crystal, symmetry, theory, calculated bandgap energy [eV]
HfTiCu3, P4/nmm, HSE06 hybrid DFT, 0.0